r2SCAN predicts that Nd2Ir [Pnnm] (remark: 4f levels left out) has a theoretical E_gap of 0.00 eV.
r2SCAN, against HSE06's band edges predicts that a substitutional B impurity at the Si site (BSi) in Ca3Sc2Si3O12 [Ia-3d, #230] has a defect donor level below the conduction band edge of 4.97 eV.
r2SCAN gives La2Rh2Au [Cmmm, #65] a calculated density of 9.73 g/cm^3, an energy relative to competing phases of 8 meV atom⁻¹, a cohesive energy Ec of 5.23 eV/atom and a DOS(EF) of 0.55 per eV per atom.
r2SCAN+rVV10 gives CsZr3N4 [R-3m, #166] a dominant facet family's share of the equilibrium crystal shape (ECS) area of 63 %, a degree of elongation of the equilibrium particle shape of 1, a Wulff shape sphericity Ψ of 0.59 and an E_form (5 nm NP) of -1.515 eV/atom.
r2SCAN predicts that LiTh2N3 [Immm, #71] has a formation enthalpy of -1.51 eV/atom.
r2SCAN+rVV10 predicts that the (011) surface plane of MgHg10TcSe4S8 [P1, #1] has a surface formation energy of 0.34 J/m².
r2SCAN gives Zr35Te [P-6m2, #187] a formation enthalpy of -0.02 eV/atom.
r2SCAN+rVV10 predicts that the (3-1-24) surface plane of KPb12MoS14 [R-3, #148] has an ionization potential of 4.07 eV.
r2SCAN predicts that PdZr2AsTe2 [R-3m, #166] has a shear elastic modulus of 37 GPa and a modulus of elasticity of 98 GPa.
r2SCAN gives Li5Zn2N3 [R-3m, #166] a magnetization M of 0.00 μB/atom.
r2SCAN predicts that La4ScN5 [C2/m] has a calculated density of 6.43 g/cm^3, an energy relative to competing phases of 123 meV atom⁻¹ and a cohesive energy Ec of 5.91 eV/atom.
r2SCAN+rVV10 predicts that Hg2Zn2Sn3GeP8 [P-4] has a hydrogenic donor binding energy of 4.2 meV, an orbit radius of a donor electron in the hydrogenic model of 113.6 Å and a static dielectric constant for point-charge screening of 15.1.
r2SCANh gives Li2Ta4O11 [R-3c, #167] a formation enthalpy of -3.00 eV/atom.
r2SCAN+rVV10, against HSE06's band edges gives H in an interstitial position (H_i) in CuBe2GaTe4 [I-4, #82] a deepest defect transition level, from the nearer of the VBM and CBM of 0.75 eV, a defect donor level below the conduction band edge of 0.86 eV, an acceptor ionization energy of 0.75 eV and a defect formation energy of interstitial hydrogen in the +1 charge state for EF at the top of the valence band of 1.34 eV.
r2SCAN gives Mg4ZnS5 [P21, #4] a theoretical E_gap of 3.88 eV.
r2SCANh gives Bi3CuO6 [P2/m, #10] a theoretical E_gap of 1.31 eV.